Calculated properties

With r²SCAN, we obtain for a thin (001)-oriented layer of intermetallic Ti5MoMn6 (thickness ≈ 12 Å, indexed as {110} in the underlying cubic cell, Nb substituted for the outermost Ti) (remark: doubtful) an electron work function of 4.45 eV.
With r2SCAN+rVV10, we obtain for YRhPO [P4/nmm] (remark: doubtful: it includes the strain energy of another functional's geometry) an E_form of -2.30 eV atom⁻¹.
Calculations on Se substituting for N in Ti3InN [R-3m] (1 in 7) with r2SCAN+rVV10 (remark: doubtful: the moment doesn't fit the electron count, so bands are partly filled on this k-mesh) yield a theoretical gap between the highest occupied and lowest unoccupied levels of 0.000 eV.
Calculations on antimony substituting for lead (6-fold site) in tetragonal red lead (1 of 12 replaced) with LDA (remark: doubtful: it includes the strain energy of another functional's geometry) yield a substitution energy of -1.57 eV.
With PET-OMat-S (machine-learned potential), we obtain for boron substituting for silicon in TiOsRuSi (titanium osmium ruthenium silicide) [F-43m] (1 of 8 replaced) a substitution energy of 2.55 eV.
Calculations on ReMo2WB8 (rhenium molybdenum tungsten boride) [Pm] with TM yield a density of states within about 0.4 eV of the Fermi energy of 0.259 states/eV per atom.
With PBEsol, we obtain for a neutral Sb vacancy in Al4As3Sb [I212121] (32-atom cell, from the pure elements) a formation energy of 3.13 eV.
With PBEsol, we obtain for a neutral selenium-site vacancy (site 1 of 7) in ordered CdS0.125Se0.875 [P3m1] (48-atom host supercell) a theoretical maximum gap around the Fermi energy of 0.778 eV and a theoretical gap between the highest occupied and lowest unoccupied levels of 0.778 eV.
With PBEsol, we obtain for NiCu [I41/amd] an atomic volume of 10.8 Å3/atom.
Calculations on a (010)-oriented surface of baddeleyite-type scandium oxyfluoride (7.7 Å thin film) with HSE06 yield a theoretical E_g^dir of 3.543 eV.
With HISS, we obtain for a (110)-oriented surface of intermetallic IrCoGa2 [P4/mmm] (6.3 Å thin film) a theoretical VBM–CBM gap of 0.00 eV.
Calculations on a neutral tungsten-site vacancy in UWB4 (uranium tungsten boride) [Cmmm] (24-atom host supercell) with vdW-DF-cx+SOC yield a density of states within about 0.4 eV of the Fermi energy of 0.865 states/eV per atom, a maximum site-projected spin moment of 0.345 μB and a maximum absolute m_orb over all atomic sites of 0.401 μB.
Calculations on Hf3Ir3Co3AlIn2 [Imm2] with HISS yield a theoretical VBM–CBM gap of 0.00 eV.
Calculations on the (100) surface of PtAl3 [Pnma] (13.7 Å film) with r²SCAN yield a surface formation energy of 1.61 J m⁻².
With r2SCAN+rVV10, we obtain for a neutral Ce vacancy (14-fold site) in Ce5Fe2B6 [R-3m] (52-atom cell, from the pure elements) (remark: doubtful: this method may have relaxed the cell to another structure than the given one) a formation energy of 2.47 eV.
With HSE06, we obtain for the (010) surface of ZrAuGa [Pnma] (8.0 Å film) a density of states within about 0.2 eV of the Fermi energy of 0.609 states/eV per atom.
With PBEsol, we obtain for WSi5C5N [P1] (widely separated impurity pair) a density of states within about 0.4 eV of the Fermi energy of 0.444 states/eV per atom.
Calculations on magnesium substituting for indium (8-fold site) in intermetallic La3Zn8In3 [C2/m] (1 of 6 replaced) with rev-vdW-DF2 yield a density of states within about 0.4 eV of the Fermi energy of 0.519 states/eV per atom.
Calculations on a (11-20)-oriented surface of Ca4MgTe5 (calcium magnesium telluride) [R-3m] (6.6 Å thin film) with r²SCAN yield a surface formation energy of 0.71 J m⁻².
With MACE-MPA-0 (machine-learned potential), we obtain for WCoGe [P-62m] a VRH shear modulus G of 76.34 GPa, a Young's modulus E in the Hill approximation of 206.1 GPa, an elastic modulus C11 of 314.0 GPa, an elastic modulus C12 of 189.5 GPa, an elastic modulus C13 of 193.9 GPa and an elastic modulus C33 of 283.1 GPa.
With r2SCAN+D3(BJ), we obtain for HgNO3I [Pnma] an electron effective mass m* of 0.96 mₑ.
With HSE06, we obtain for a neutral H vacancy (site 2 of 2) in HfSeH2 [R3m] (32-atom cell) (remark: doubtful) a M_tot per cell of 0.500 μB and a maximum site-projected spin moment of 0.084 μB.
With LDA, we obtain for a (11-20)-oriented surface of PbSnSSe [R3m] (8.4 Å thin film) (remark: doubtful: the cells may differ in a second way, such as a distortion that only some of them made, so their differences needn't come from the stated change) an IP of 4.48 eV.
Calculations on intermetallic Fe13Co2Ir [P4/mmm] with PBEsol yield an E_form of -0.01 eV atom⁻¹.